Simulation summary

Within r²SCAN+D3(BJ), O4 Sb1 Y1 (#14) is found to have a computed bandgap of 3.09 eV.